DFT results

Compound, Space group, Theory, D_calc [g/cm3], Energy above the convex hull of competing phases [meV atom⁻¹], Crystal binding energy relative to isolated atoms [eV per atom], DOS(E_F) [per eV per atom]
tetragonal AuSn₃Se₂, P4/nmm, r²SCAN, 6.82, 153, 3.24, 0.24